Computed values

Within scalar-relativistic LDA, the O–P pair (neutral atoms, isolated) (head-on impact, CM-frame energies, lowest electronic state obtained) (remark: not checked against measurements) is found to have a minimum interatomic separation R<sub>min</sub> in a collision at 1000 eV of 0.3235 Å and a minimum interatomic separation R<sub>min</sub> in a collision at 3000 eV of 0.1936 Å.
Within scalar-relativistic r2SCAN, the Mg–Sc pair (neutral atoms, isolated) (head-on impact, CM-frame energies, lowest electronic state obtained) (remark: not checked against measurements) is found to have a minimum interatomic separation R<sub>min</sub> in a collision at 1 eV of 2.193 Å, a minimum interatomic separation R<sub>min</sub> in a collision at 3 eV of 1.912 Å, a minimum interatomic separation R<sub>min</sub> in a collision at 10 eV of 1.524 Å, a minimum interatomic separation R<sub>min</sub> in a collision at 30 eV of 1.217 Å, a minimum interatomic separation R<sub>min</sub> in a collision at 100 eV of 0.907 Å and a minimum interatomic separation R<sub>min</sub> in a collision at 300 eV of 0.628 Å.
the Ca–Cd pair (neutral atoms, isolated) (head-on impact, CM-frame energies, lowest electronic state obtained) was studied in scalar-relativistic LDA (remark: not checked against measurements), where its minimum interatomic separation R<sub>min</sub> in a collision at 1000 eV equals 0.595 Å and its minimum interatomic separation R<sub>min</sub> in a collision at 3000 eV equals 0.4051 Å.
Within scalar-relativistic LDA, the F–Bi pair (neutral atoms, isolated) (head-on impact, CM-frame energies, lowest electronic state obtained) (remark: not checked against measurements; lacks spin-orbit coupling, which matters here) is found to have a minimum interatomic separation R<sub>min</sub> in a collision at 1 eV of 1.521 Å, a minimum interatomic separation R<sub>min</sub> in a collision at 3 eV of 1.475 Å, a minimum interatomic separation R<sub>min</sub> in a collision at 10 eV of 1.367 Å, a minimum interatomic separation R<sub>min</sub> in a collision at 30 eV of 1.206 Å and a minimum interatomic separation R<sub>min</sub> in a collision at 100 eV of 0.979 Å.
the B–W pair (neutral atoms, isolated) (head-on impact, CM-frame energies, lowest electronic state obtained) was studied in scalar-relativistic Hartree-Fock (remark: not checked against measurements), where its minimum interatomic separation R<sub>min</sub> in a collision at 1000 eV equals 0.4159 Å and its minimum interatomic separation R<sub>min</sub> in a collision at 3000 eV equals 0.271 Å.
Within scalar-relativistic Hartree-Fock, an isolated pair of neutral O and K atoms (lowest electronic state found, head-on collision, by centre-of-mass energy) (remark: not checked against measurements) is found to have a minimum interatomic separation R<sub>min</sub> in a collision at 1000 eV of 0.3504 Å and a minimum interatomic separation R<sub>min</sub> in a collision at 3000 eV of 0.2142 Å.
a system of two uncharged La atoms in free space (head-on impact, CM-frame energies, lowest electronic state obtained) was studied in scalar-relativistic MP2 (remark: not checked against measurements), where its minimum interatomic separation R<sub>min</sub> in a collision at 1 eV equals 2.153 Å, its minimum interatomic separation R<sub>min</sub> in a collision at 3 eV equals 2.073 Å, its minimum interatomic separation R<sub>min</sub> in a collision at 10 eV equals 1.896 Å, its minimum interatomic separation R<sub>min</sub> in a collision at 30 eV equals 1.655 Å and its minimum interatomic separation R<sub>min</sub> in a collision at 300 eV equals 1.030 Å.
an isolated pair of neutral Si and Bi atoms (lowest electronic state found, head-on collision, by centre-of-mass energy) was studied in scalar-relativistic ωB97M-V (remark: not checked against measurements; lacks spin-orbit coupling, which matters here), where its minimum interatomic separation R<sub>min</sub> in a collision at 1 eV equals 1.872 Å, its minimum interatomic separation R<sub>min</sub> in a collision at 3 eV equals 1.787 Å, its minimum interatomic separation R<sub>min</sub> in a collision at 10 eV equals 1.612 Å, its minimum interatomic separation R<sub>min</sub> in a collision at 30 eV equals 1.378 Å and its minimum interatomic separation R<sub>min</sub> in a collision at 100 eV equals 1.086 Å.
Within scalar-relativistic Hartree-Fock, an isolated pair of neutral Cl and La atoms (lowest electronic state found, head-on collision, by centre-of-mass energy) (remark: not checked against measurements) is found to have a minimum interatomic separation R<sub>min</sub> in a collision at 1000 eV of 0.592 Å and a minimum interatomic separation R<sub>min</sub> in a collision at 3000 eV of 0.4027 Å.
Within scalar-relativistic CCSD(T), the F–Hf pair (neutral atoms, isolated) (head-on impact, CM-frame energies, lowest electronic state obtained) (remark: not checked against measurements; lacks spin-orbit coupling, which matters here) is found to have a minimum interatomic separation R<sub>min</sub> in a collision at 1 eV of 1.385 Å, a minimum interatomic separation R<sub>min</sub> in a collision at 3 eV of 1.349 Å, a minimum interatomic separation R<sub>min</sub> in a collision at 10 eV of 1.255 Å, a minimum interatomic separation R<sub>min</sub> in a collision at 30 eV of 1.103 Å and a minimum interatomic separation R<sub>min</sub> in a collision at 100 eV of 0.886 Å.
the Zr–Bi pair (neutral atoms, isolated) (head-on impact, CM-frame energies, lowest electronic state obtained) was studied in scalar-relativistic CCSD(T) (remark: not checked against measurements; lacks spin-orbit coupling, which matters here; less sure, as one determinant describes the pair poorly), where its minimum interatomic separation R<sub>min</sub> in a collision at 1 eV equals 2.136 Å, its minimum interatomic separation R<sub>min</sub> in a collision at 3 eV equals 2.037 Å and its minimum interatomic separation R<sub>min</sub> in a collision at 10 eV equals 1.845 Å.
the Al–Au pair (neutral atoms, isolated) (head-on impact, CM-frame energies, lowest electronic state obtained) was studied in scalar-relativistic Hartree-Fock (remark: not checked against measurements), where its minimum interatomic separation R<sub>min</sub> in a collision at 1000 eV equals 0.568 Å and its minimum interatomic separation R<sub>min</sub> in a collision at 3000 eV equals 0.3955 Å.
Within scalar-relativistic Hartree-Fock, the As–Mo pair (neutral atoms, isolated) (head-on impact, CM-frame energies, lowest electronic state obtained) (remark: not checked against measurements) is found to have a minimum interatomic separation R<sub>min</sub> in a collision at 1000 eV of 0.622 Å and a minimum interatomic separation R<sub>min</sub> in a collision at 3000 eV of 0.447 Å.
the Ni–Au pair (neutral atoms, isolated) (head-on impact, CM-frame energies, lowest electronic state obtained) was studied in scalar-relativistic PBE0 (remark: not checked against measurements), where its minimum interatomic separation R<sub>min</sub> in a collision at 1 eV equals 1.843 Å, its minimum interatomic separation R<sub>min</sub> in a collision at 3 eV equals 1.753 Å, its minimum interatomic separation R<sub>min</sub> in a collision at 10 eV equals 1.582 Å, its minimum interatomic separation R<sub>min</sub> in a collision at 30 eV equals 1.369 Å, its minimum interatomic separation R<sub>min</sub> in a collision at 100 eV equals 1.108 Å and its minimum interatomic separation R<sub>min</sub> in a collision at 300 eV equals 0.877 Å.
Within scalar-relativistic ωB97M-V, the K–Br pair (neutral atoms, isolated) (head-on impact, CM-frame energies, lowest electronic state obtained) (remark: not checked against measurements) is found to have a minimum interatomic separation R<sub>min</sub> in a collision at 1 eV of 1.977 Å, a minimum interatomic separation R<sub>min</sub> in a collision at 3 eV of 1.886 Å, a minimum interatomic separation R<sub>min</sub> in a collision at 10 eV of 1.682 Å, a minimum interatomic separation R<sub>min</sub> in a collision at 30 eV of 1.394 Å, a minimum interatomic separation R<sub>min</sub> in a collision at 100 eV of 1.064 Å and a minimum interatomic separation R<sub>min</sub> in a collision at 300 eV of 0.789 Å.
the Hg–Tl pair (neutral atoms, isolated) (head-on impact, CM-frame energies, lowest electronic state obtained) was studied in scalar-relativistic r2SCAN (remark: not checked against measurements; lacks spin-orbit coupling, which matters here), where its minimum interatomic separation R<sub>min</sub> in a collision at 1 eV equals 2.327 Å, its minimum interatomic separation R<sub>min</sub> in a collision at 3 eV equals 2.133 Å, its minimum interatomic separation R<sub>min</sub> in a collision at 10 eV equals 1.876 Å, its minimum interatomic separation R<sub>min</sub> in a collision at 30 eV equals 1.622 Å and its minimum interatomic separation R<sub>min</sub> in a collision at 100 eV equals 1.333 Å.
Within scalar-relativistic MP2, the Tc–Ir pair (neutral atoms, isolated) (head-on impact, CM-frame energies, lowest electronic state obtained) (remark: not checked against measurements; lacks spin-orbit coupling, which matters here; less sure, as one determinant describes the pair poorly; far from CCSD(T), as second order isn't enough) is found to have a minimum interatomic separation R<sub>min</sub> in a collision at 1 eV of 1.663 Å and a minimum interatomic separation R<sub>min</sub> in a collision at 3 eV of 1.629 Å.
the Rb–Ir pair (neutral atoms, isolated) (head-on impact, CM-frame energies, lowest electronic state obtained) was studied in scalar-relativistic LDA (remark: not checked against measurements; lacks spin-orbit coupling, which matters here), where its minimum interatomic separation R<sub>min</sub> in a collision at 1 eV equals 1.844 Å, its minimum interatomic separation R<sub>min</sub> in a collision at 3 eV equals 1.755 Å, its minimum interatomic separation R<sub>min</sub> in a collision at 10 eV equals 1.605 Å, its minimum interatomic separation R<sub>min</sub> in a collision at 30 eV equals 1.413 Å and its minimum interatomic separation R<sub>min</sub> in a collision at 100 eV equals 1.168 Å.
Within scalar-relativistic ωB97M-V, an isolated pair of neutral Rh and Ag atoms (lowest electronic state found, head-on collision, by centre-of-mass energy) (remark: not checked against measurements) is found to have a minimum interatomic separation R<sub>min</sub> in a collision at 1 eV of 2.008 Å, a minimum interatomic separation R<sub>min</sub> in a collision at 3 eV of 1.895 Å, a minimum interatomic separation R<sub>min</sub> in a collision at 10 eV of 1.687 Å, a minimum interatomic separation R<sub>min</sub> in a collision at 30 eV of 1.450 Å, a minimum interatomic separation R<sub>min</sub> in a collision at 100 eV of 1.176 Å and a minimum interatomic separation R<sub>min</sub> in a collision at 300 eV of 0.929 Å.
Within scalar-relativistic r2SCAN, the Ca–Sr pair (neutral atoms, isolated) (head-on impact, CM-frame energies, lowest electronic state obtained) (remark: not checked against measurements) is found to have a minimum interatomic separation R<sub>min</sub> in a collision at 1 eV of 2.771 Å, a minimum interatomic separation R<sub>min</sub> in a collision at 3 eV of 2.207 Å, a minimum interatomic separation R<sub>min</sub> in a collision at 10 eV of 1.780 Å, a minimum interatomic separation R<sub>min</sub> in a collision at 30 eV of 1.437 Å, a minimum interatomic separation R<sub>min</sub> in a collision at 100 eV of 1.091 Å and a minimum interatomic separation R<sub>min</sub> in a collision at 300 eV of 0.817 Å.
Within scalar-relativistic Hartree-Fock, the Co–W pair (neutral atoms, isolated) (head-on impact, CM-frame energies, lowest electronic state obtained) (remark: not checked against measurements; lacks spin-orbit coupling, which matters here) is found to have a minimum interatomic separation R<sub>min</sub> in a collision at 10 eV of 1.673 Å, a minimum interatomic separation R<sub>min</sub> in a collision at 30 eV of 1.329 Å and a minimum interatomic separation R<sub>min</sub> in a collision at 100 eV of 1.061 Å.
Within scalar-relativistic PBE0, the Xe–Cs pair (neutral atoms, isolated) (head-on impact, CM-frame energies, lowest electronic state obtained) (remark: not checked against measurements) is found to have a minimum interatomic separation R<sub>min</sub> in a collision at 1 eV of 2.953 Å, a minimum interatomic separation R<sub>min</sub> in a collision at 3 eV of 2.589 Å, a minimum interatomic separation R<sub>min</sub> in a collision at 10 eV of 2.178 Å, a minimum interatomic separation R<sub>min</sub> in a collision at 30 eV of 1.800 Å, a minimum interatomic separation R<sub>min</sub> in a collision at 100 eV of 1.384 Å and a minimum interatomic separation R<sub>min</sub> in a collision at 300 eV of 1.049 Å.
Within scalar-relativistic LDA, the Rb–Y pair (neutral atoms, isolated) (head-on impact, CM-frame energies, lowest electronic state obtained) (remark: not checked against measurements) is found to have a minimum interatomic separation R<sub>min</sub> in a collision at 1 eV of 2.394 Å, a minimum interatomic separation R<sub>min</sub> in a collision at 3 eV of 2.137 Å, a minimum interatomic separation R<sub>min</sub> in a collision at 10 eV of 1.820 Å, a minimum interatomic separation R<sub>min</sub> in a collision at 30 eV of 1.513 Å, a minimum interatomic separation R<sub>min</sub> in a collision at 100 eV of 1.183 Å and a minimum interatomic separation R<sub>min</sub> in a collision at 300 eV of 0.898 Å.
Within scalar-relativistic MP2, the V–Zr pair (neutral atoms, isolated) (head-on impact, CM-frame energies, lowest electronic state obtained) (remark: not checked against measurements; less sure, as one determinant describes the pair poorly) is found to have a minimum interatomic separation R<sub>min</sub> in a collision at 300 eV of 0.801 Å.
an isolated pair of neutral Br and W atoms (lowest electronic state found, head-on collision, by centre-of-mass energy) was studied in scalar-relativistic Hartree-Fock (remark: not checked against measurements), where its minimum interatomic separation R<sub>min</sub> in a collision at 300 eV equals 0.923 Å, its minimum interatomic separation R<sub>min</sub> in a collision at 1000 eV equals 0.680 Å and its minimum interatomic separation R<sub>min</sub> in a collision at 3000 eV equals 0.503 Å.
the Al–Cd pair (neutral atoms, isolated) (head-on impact, CM-frame energies, lowest electronic state obtained) was studied in scalar-relativistic CCSD(T) (remark: not checked against measurements), where its minimum interatomic separation R<sub>min</sub> in a collision at 1 eV equals 2.142 Å, its minimum interatomic separation R<sub>min</sub> in a collision at 3 eV equals 1.907 Å, its minimum interatomic separation R<sub>min</sub> in a collision at 10 eV equals 1.591 Å, its minimum interatomic separation R<sub>min</sub> in a collision at 30 eV equals 1.295 Å, its minimum interatomic separation R<sub>min</sub> in a collision at 100 eV equals 1.012 Å and its minimum interatomic separation R<sub>min</sub> in a collision at 300 eV equals 0.775 Å.
Within scalar-relativistic r2SCAN, the H–Ti pair (neutral atoms, isolated) (head-on impact, CM-frame energies, lowest electronic state obtained) (remark: not checked against measurements; r2SCAN's free Ti atom has a configuration that isn't the lowest in CCSD(T)) is found to have a minimum interatomic separation R<sub>min</sub> in a collision at 1 eV of 1.157 Å, a minimum interatomic separation R<sub>min</sub> in a collision at 3 eV of 1.062 Å, a minimum interatomic separation R<sub>min</sub> in a collision at 10 eV of 0.871 Å, a minimum interatomic separation R<sub>min</sub> in a collision at 30 eV of 0.650 Å and a minimum interatomic separation R<sub>min</sub> in a collision at 100 eV of 0.4382 Å.
Within scalar-relativistic PBE0, the O–Co pair (neutral atoms, isolated) (head-on impact, CM-frame energies, lowest electronic state obtained) (remark: not checked against measurements) is found to have a minimum interatomic separation R<sub>min</sub> in a collision at 1000 eV of 0.3793 Å and a minimum interatomic separation R<sub>min</sub> in a collision at 3000 eV of 0.2362 Å.
the He–Ru pair (neutral atoms, isolated) (head-on impact, CM-frame energies, lowest electronic state obtained) was studied in scalar-relativistic LDA (remark: not checked against measurements), where its minimum interatomic separation R<sub>min</sub> in a collision at 1000 eV equals 0.2675 Å and its minimum interatomic separation R<sub>min</sub> in a collision at 3000 eV equals 0.1505 Å.
Within scalar-relativistic PBE0, the Tc–Ag pair (neutral atoms, isolated) (head-on impact, CM-frame energies, lowest electronic state obtained) (remark: not checked against measurements) is found to have a minimum interatomic separation R<sub>min</sub> in a collision at 1 eV of 2.049 Å, a minimum interatomic separation R<sub>min</sub> in a collision at 3 eV of 1.920 Å, a minimum interatomic separation R<sub>min</sub> in a collision at 10 eV of 1.696 Å, a minimum interatomic separation R<sub>min</sub> in a collision at 30 eV of 1.441 Å, a minimum interatomic separation R<sub>min</sub> in a collision at 100 eV of 1.158 Å and a minimum interatomic separation R<sub>min</sub> in a collision at 300 eV of 0.922 Å.
an isolated pair of neutral Ag and Te atoms (lowest electronic state found, head-on collision, by centre-of-mass energy) was studied in scalar-relativistic PBE0 (remark: not checked against measurements), where its minimum interatomic separation R<sub>min</sub> in a collision at 1 eV equals 2.005 Å, its minimum interatomic separation R<sub>min</sub> in a collision at 3 eV equals 1.905 Å, its minimum interatomic separation R<sub>min</sub> in a collision at 10 eV equals 1.718 Å, its minimum interatomic separation R<sub>min</sub> in a collision at 30 eV equals 1.494 Å, its minimum interatomic separation R<sub>min</sub> in a collision at 100 eV equals 1.227 Å and its minimum interatomic separation R<sub>min</sub> in a collision at 300 eV equals 0.983 Å.
an isolated pair of neutral Cl and Br atoms (lowest electronic state found, head-on collision, by centre-of-mass energy) was studied in scalar-relativistic PBE0 (remark: not checked against measurements), where its minimum interatomic separation R<sub>min</sub> in a collision at 1000 eV equals 0.526 Å and its minimum interatomic separation R<sub>min</sub> in a collision at 3000 eV equals 0.3502 Å.